{"formula": "HfTa₄Fe", "sg": "C2/m, #12", "xc": "r²SCAN", "average distance from the Hf site to its 8 nearest neighbors [Å]": 2.913}